DFT results

* InGaZnO4 (amorphous, low density, 5.53 g/cm³), O atom (bonded to 1 In, 1 Ga and 1 Zn at 1.81 to 2.10 Å) (the lower in coupling of 2 such), pristine structure from quench run 1: DFT (r2SCAN) (remark: such values missed their lab check; a learned potential made the glass) C_Q (e²qQ/h) of ¹⁷O 4.37 MHz, asymmetry parameter of the nuclear quadrupole interaction 0.85